Calculated properties

crystal  case  functional  remark  ²H QCC (C_Q) [MHz]  asymmetry parameter η of the electric field gradient tensor
amorphous InGaZnO4 (a-InGaZnO4)  H atom (neighbours Zn at 1.78 Å (which has 3 O), In at 1.83 Å (4 O), In at 2.32 Å (5 O); nearest O at 2.67 and 2.67 Å) at an O vacancy holding two H (charge +2; as one H on metal and a hydroxyl; the missing O was bonded to 3 In and 1 Zn; nearest metals In at 1.8 Å, Zn at 2.0 Å, In at 2.4 Å, In at 2.6 Å and Ga at 3.5 Å)  r²SCAN  such values missed their lab check, which had only other elements; a learned potential made the glass; includes a lasting rearrangement of the glass  0.047  0.77